Simulation summary

Within DFT (r2SCAN), Ge$_{24}$N$_{31}$H (10$\bar{1}$1) [R3m] is found to have a γ$_{surf}$ of 1.33 J/m^2. FeAu (110) [P4/nmm] was studied in DFT (r2SCAN), where its γ$_{surf}$ equals 1.35 J/m^2. LaCuSb$_{2}$ (110) [I4/mmm] was studied in DFT (r2SCAN), where its γ$_{surf}$ equals 0.81 J/m^2. Within r²SCAN+rVV10, cubic cadmium indium sulfide (310) is found to have a γ$_{surf}$ of 0.68 J/m^2. Within DFT (r2SCAN), the (010) surface of CaAl2O4 [P21/c] is found to have a γ$_{surf}$ of 1.54 J/m^2. Within r²SCAN+rVV10, a (010)-oriented surface of (CO$_{2}$)(TeF$_{6}$) [P$\bar{1}$] is found to have a γ$_{surf}$ of 0.11 J/m^2. FeGeSi$_{30}$ (01$\bar{1}$) [P1] (treated as non-magnetic) was studied in DFT (r2SCAN) (remark: may be polar), where its γ$_{surf}$ equals 1.46 J/m^2. Within DFT (r2SCAN), Mn5Si3-type Zr$_{5}$Si$_{3}$ (11$\bar{2}$2) is found to have a γ$_{surf}$ of 1.91 J/m^2. Within DFT (r2SCAN), Co$_{3}$Ni (100) [Pm$\bar{3}$m] is found to have a γ$_{surf}$ of 2.51 J/m^2. Co$_{2}$Ir$_{3}$ (0001) [R$\bar{3}$m] was studied in DFT (r2SCAN), where its γ$_{surf}$ equals 1.83 J/m^2. Zr$_{3}$N$_{2}$ (10$\bar{1}$0) [R$\bar{3}$c] was studied in DFT (r2SCAN), where its γ$_{surf}$ equals 2.29 J/m^2. Within r²SCAN+rVV10, Pt$_{2}$BP$_{7}$F$_{24}$ (101) [Pm] is found to have a γ$_{surf}$ of 0.11 J/m^2. The (116) surface of PdAu6Cd [I4/mmm] was studied in DFT (r2SCAN), where its γ$_{surf}$ equals 0.97 J/m^2. Within DFT (r2SCAN), La$_{2}$Te$_{3}$O$_{12}$ (11$\bar{1}$) [C2/c] is found to have a γ$_{surf}$ of 0.61 J/m^2. Within r²SCAN+rVV10, NiSn$_{3}$As$_{4}$ (110) [I$\bar{4}$2m] (treated as non-magnetic) is found to have a γ$_{surf}$ of 0.66 J/m^2. The (031) surface of SrCu6In6 [Immm] was studied in DFT (r2SCAN), where its γ$_{surf}$ equals 0.91 J/m^2.